## gas-phase reaction [GaCl2(OAc)]2 → 2 GaCl2(OAc)
a collision-limit estimate on ωB97M-V//PBE0-D3(BJ) results
remark: not checked against measurements
log10 of an upper bound on the high-pressure rate constant in s⁻¹ (200 °C): 8.7
log10 of an upper bound on the high-pressure rate constant in s⁻¹ (300 °C): 10.9
log10 of an upper bound on the high-pressure rate constant in s⁻¹ (400 °C): 12.4

## gas-phase reaction [RhCl(PF3)2]2 → 2 RhCl(PF3)2
a collision-limit estimate on CCSD(T)//PBE0-D3(BJ) results
remark: not checked against measurements
log10 of an upper bound on the high-pressure rate constant in s⁻¹ (200 °C): -5.1
log10 of an upper bound on the high-pressure rate constant in s⁻¹ (300 °C): -0.5
log10 of an upper bound on the high-pressure rate constant in s⁻¹ (400 °C): 2.8

## gas-phase reaction FeCpMe(CO)2 → FeCpMe(CO) + CO
a collision-limit estimate on PBE0-D3(BJ) results
remark: not checked against measurements
log10 of an upper bound on the high-pressure rate constant in s⁻¹ (200 °C): 5.2
log10 of an upper bound on the high-pressure rate constant in s⁻¹ (300 °C): 7.6
log10 of an upper bound on the high-pressure rate constant in s⁻¹ (400 °C): 9.4

## the gas-phase reaction [Rh(CO)4]2 → 2 Rh(CO)4
a collision-limit estimate on CCSD(T)//PBE0-D3(BJ) results
remark: not checked against measurements; the dimer is a loose pair
log10 of an upper bound on the high-pressure rate constant in s⁻¹ (200 °C): -0.2
log10 of an upper bound on the high-pressure rate constant in s⁻¹ (300 °C): 3.4
log10 of an upper bound on the high-pressure rate constant in s⁻¹ (400 °C): 5.9